First-principles data

S-doped SiGe (F-43m, 3.7×10²⁰ cm⁻³, 1.56% of Si sites substituted), ordered alloy host, periodically repeated neutral impurities of -43m point symmetry, r2SCAN lattice of the dopant-free host, spin-orbit coupling not included by TASK on r2SCAN geometries (remark: not checked against measurements; another form is close in energy, and other methods may prefer it; its carriers are neither clearly free nor bound) => conduction band velocity renormalization v/v<sub>undoped</sub> at the nominal Fermi level for one electron per dopant (corrected for Brillouin-zone folding) 0.94, Bloch spectral weight of the unfolded CB where E<sub>F</sub> would lie if each dopant donated one electron 71 %, relative S weight in conduction-band states at the one-electron-per-dopant filling level 4.8 %, replaced-atom character of the undoped conduction band at the energy corresponding to a filling of one electron per dopant 0.7 %
AlSb (F-43m) with C on 1.56% of the Al sites (2.7×10²⁰ cm⁻³), periodic array of neutral dopants, at the undoped r2SCAN+rVV10 lattice, no spin-orbit coupling by DFT (r2SCAN) (remark: not checked against measurements) => conduction band velocity renormalization v/v<sub>undoped</sub> at the nominal Fermi level for one electron per dopant (corrected for Brillouin-zone folding) 0.89, Bloch spectral weight of the unfolded CB where E<sub>F</sub> would lie if each dopant donated one electron 74 %, relative C weight in conduction-band states at the one-electron-per-dopant filling level 5.7 %, replaced-atom character of the undoped conduction band at the energy corresponding to a filling of one electron per dopant 0.7 %
GaAlAs<sub>2</sub> (P-4m2) with a substitutional C concentration of 6.8×10²⁰/cm³ (3.12% of As lattice sites), ordered alloy, periodic dopants in charge state q = 0, undoped lattice parameters from r2SCAN, w/o SOC by LAK on r2SCAN geometries (remark: not checked against measurements) => doped-to-undoped band velocity ratio at the Fermi surface, corrected for supercell band folding 0.97, Bloch character of the unfolded band at the Fermi energy 96 %, C contribution to the band at the Fermi level 1.6 %, wavefunction weight of the undoped band on the replaced atom at k<sub>F</sub> 2.4 %
2H-WSe<sub>2</sub> (P63/mmc) substitutionally doped with bromine to 6.7×10²⁰ cm⁻³ (2.08% of the selenium sites), layered bulk, neutral dopants in a periodic supercell, undoped r2SCAN+rVV10 lattice parameters, without SOC by r2SCAN on r2SCAN+rVV10 geometries (remark: not checked against measurements) => doped-to-undoped band velocity ratio at the Fermi surface, corrected for supercell band folding 0.88, Bloch character of the unfolded band at the Fermi energy 72 %, Br contribution to the band at the Fermi level 2.5 %, wavefunction weight of the undoped band on the replaced atom at k<sub>F</sub> 0.5 %
Mg-doped AlAs (F-43m, 6.8×10²⁰ cm⁻³, 3.12% of Al sites substituted), periodic charge-neutral doping, pristine r2SCAN lattice constants, SOC not included by TASK on r2SCAN geometries (remark: not checked against measurements) => doped-to-undoped band velocity ratio at the Fermi surface, corrected for supercell band folding 0.94, Bloch character of the unfolded band at the Fermi energy 84 %, Mg contribution to the band at the Fermi level 1.0 %, wavefunction weight of the undoped band on the replaced atom at k<sub>F</sub> 0.5 %
GaN (P63mc) with Sc on 2.78% of the Ga sites (1.2×10²¹ cm⁻³), periodic array of neutral dopants, at the undoped r2SCAN lattice, no spin-orbit coupling by TASK on r2SCAN geometries (remark: not checked against measurements) => conduction band velocity renormalization v/v<sub>undoped</sub> at the nominal Fermi level for one electron per dopant (corrected for Brillouin-zone folding) 0.99, Bloch spectral weight of the unfolded CB where E<sub>F</sub> would lie if each dopant donated one electron 97 %, relative Sc weight in conduction-band states at the one-electron-per-dopant filling level 1.1 %, replaced-atom character of the undoped conduction band at the energy corresponding to a filling of one electron per dopant 1.0 %
BN in the cubic F-43m structure with 1.56% of the N atoms replaced by O (1.3×10²¹ cm⁻³), periodic charge-neutral doping, pristine r2SCAN lattice constants, SOC not included by DFT (r2SCAN) (remark: not checked against measurements; the mass is rough, as the band is strongly mixed) => doped-to-undoped band velocity ratio at the Fermi surface, corrected for supercell band folding 0.97
InP (F-43m) with Hg on 6.25% of the In sites (1.2×10²¹ cm⁻³), periodic array of neutral dopants, at the undoped r2SCAN+rVV10 lattice, no spin-orbit coupling by HSE06 on r2SCAN geometries (remark: not checked against measurements) => doped-to-undoped band velocity ratio at the Fermi surface, corrected for supercell band folding 1.02, Bloch character of the unfolded band at the Fermi energy 78 %, Hg contribution to the band at the Fermi level 6.8 %, wavefunction weight of the undoped band on the replaced atom at k<sub>F</sub> 1.6 %
MgZnO<sub>2</sub> (Pmc21) with Al replacing 6.25% of the Mg atoms, i.e. 1.3×10²¹ Al atoms per cm³, ordered alloy, periodic dopants in charge state q = 0, undoped lattice parameters from r2SCAN, w/o SOC by HSE06 on r2SCAN geometries (remark: not checked against measurements) => doped-to-undoped band velocity ratio at the Fermi surface, corrected for supercell band folding 1.02, Bloch character of the unfolded band at the Fermi energy 99 %, Al contribution to the band at the Fermi level 1.1 %, wavefunction weight of the undoped band on the replaced atom at k<sub>F</sub> 0.6 %
InGaZnO<sub>4</sub> (R3m) with [Ta_Ga] = 4.9×10²⁰ cm⁻³ (4% of all Ga sites), crystalline, separate Ga and Zn layers, periodic dopants (q = 0), undoped r2SCAN cell, w/o SOC by LAK on r2SCAN geometries (remark: not checked against measurements) => doped-to-undoped band velocity ratio at the Fermi surface, corrected for supercell band folding 0.99, Bloch character of the unfolded band at the Fermi energy 98 %, Ta contribution to the band at the Fermi level 0.5 %, wavefunction weight of the undoped band on the replaced atom at k<sub>F</sub> 0.6 %
4H-SiC (P63mc) with Se on 2.78% of the C sites (1.3×10²¹ cm⁻³), periodic array of neutral dopants, site beside 4 Si (hexagonal), at the undoped r2SCAN lattice, site symmetry m, no spin-orbit coupling by TASK on r2SCAN geometries (remark: not checked against measurements; another form is close in energy, and other methods may prefer it) => conduction band velocity renormalization v/v<sub>undoped</sub> at the nominal Fermi level for one electron per dopant (corrected for Brillouin-zone folding) 0.80, Bloch spectral weight of the unfolded CB where E<sub>F</sub> would lie if each dopant donated one electron 66 %, relative Se weight in conduction-band states at the one-electron-per-dopant filling level 3.6 %, replaced-atom character of the undoped conduction band at the energy corresponding to a filling of one electron per dopant 0.6 %
α-Ga<sub>2</sub>O<sub>3</sub>:Nb (R-3c) with 1.56% of Ga replaced by Nb (6.5 × 10^20 cm^-3), periodic charge-neutral doping, pristine r2SCAN lattice constants, SOC not included by LAK on r2SCAN geometries (remark: not checked against measurements; dopant states pin the Fermi level, so the carrier count is an estimate) => conduction band velocity renormalization v/v<sub>undoped</sub> at the nominal Fermi level for one electron per dopant (corrected for Brillouin-zone folding) 0.99, Bloch spectral weight of the unfolded CB where E<sub>F</sub> would lie if each dopant donated one electron 98 %, relative Nb weight in conduction-band states at the one-electron-per-dopant filling level 0.4 %, replaced-atom character of the undoped conduction band at the energy corresponding to a filling of one electron per dopant 0.9 %
iodine-doped In<sub>2</sub>O<sub>3</sub> (Ia-3) containing 9.5×10²⁰ cm⁻³ of substitutional I_O (2.08% of that sublattice), periodic charge-neutral doping, pristine r2SCAN lattice constants, SOC not included by TASK on r2SCAN geometries (remark: not checked against measurements) => doped-to-undoped band velocity ratio at the Fermi surface, corrected for supercell band folding 0.99, Bloch character of the unfolded band at the Fermi energy 94 %, I contribution to the band at the Fermi level 1.5 %, wavefunction weight of the undoped band on the replaced atom at k<sub>F</sub> 0.9 %
P-4m2 InAlP<sub>2</sub> doped with 1.4×10²¹ cm⁻³ Si (12.5% of the Al sites), ordered alloy, periodic dopants in charge state q = 0, undoped lattice parameters from r2SCAN, w/o SOC by TASK on r2SCAN geometries (remark: not checked against measurements) => doped-to-undoped band velocity ratio at the Fermi surface, corrected for supercell band folding 0.92, Bloch character of the unfolded band at the Fermi energy 91 %, Si contribution to the band at the Fermi level 8.7 %, wavefunction weight of the undoped band on the replaced atom at k<sub>F</sub> 2.3 %
V-substituted β-Ga<sub>2</sub>O<sub>3</sub> (C2/m, V on Ga sites, V/(V+Ga) = 4.17 at.%, 1.6×10²¹ cm⁻³), neutral dopants periodically arranged on C<sub>s</sub> sites with 6-fold oxygen coordination, undoped lattice constants from r2SCAN, SOC omitted by LAK on r2SCAN geometries (remark: not checked against measurements) => conduction band velocity renormalization v/v<sub>undoped</sub> at the nominal Fermi level for one electron per dopant (corrected for Brillouin-zone folding) 0.97, Bloch spectral weight of the unfolded CB where E<sub>F</sub> would lie if each dopant donated one electron 96 %, relative V weight in conduction-band states at the one-electron-per-dopant filling level 1.3 %, replaced-atom character of the undoped conduction band at the energy corresponding to a filling of one electron per dopant 2.1 %
hafnium-doped In<sub>2</sub>O<sub>3</sub> (Ia-3) containing 4.8×10²⁰ cm⁻³ of substitutional Hf_In (1.56% of that sublattice), neutral dopants periodically arranged on sites of symmetry 2 with 6-fold oxygen coordination, undoped lattice constants from r2SCAN, SOC omitted by LAK on r2SCAN geometries (remark: not checked against measurements; another form is close in energy, and other methods may prefer it) => doped-to-undoped band velocity ratio at the Fermi surface, corrected for supercell band folding 0.99, Bloch character of the unfolded band at the Fermi energy 99 %, Hf contribution to the band at the Fermi level 0.4 %, wavefunction weight of the undoped band on the replaced atom at k<sub>F</sub> 0.9 %